Simulation summary

Calculations on La2O9Si3 (P63/m) with r²SCAN yield a square root of the per-axis mean-square displacement (MSD) of La at 298 K of 0.089 Å, a square root of the per-axis mean-square displacement (MSD) of Si at 298 K of 0.077 Å and a square root of the per-axis mean-square displacement (MSD) of O at 298 K of 0.104 Å.
With r²SCAN+rVV10, we obtain for BP2Rb3 (C2/c) a square root of the per-axis mean-square displacement (MSD) of Rb at 298 K of 0.169 Å, a square root of the per-axis mean-square displacement (MSD) of B at 298 K of 0.133 Å and a square root of the per-axis mean-square displacement (MSD) of P at 298 K of 0.158 Å.
Calculations on Cl6IrKMg (P-31c) with r²SCAN+rVV10 yield a square root of the per-axis mean-square displacement (MSD) of K at 298 K of 0.154 Å, a square root of the per-axis mean-square displacement (MSD) of Mg at 298 K of 0.136 Å, a square root of the per-axis mean-square displacement (MSD) of Ir at 298 K of 0.118 Å and a square root of the per-axis mean-square displacement (MSD) of Cl at 298 K of 0.157 Å.
Calculations on AlGe2NdO7 (P21/c) with r²SCAN yield a square root of the per-axis mean-square displacement (MSD) of Nd at 298 K of 0.064 Å, a square root of the per-axis mean-square displacement (MSD) of Al at 298 K of 0.066 Å, a square root of the per-axis mean-square displacement (MSD) of Ge at 298 K of 0.061 Å and a square root of the per-axis mean-square displacement (MSD) of O at 298 K of 0.085 Å.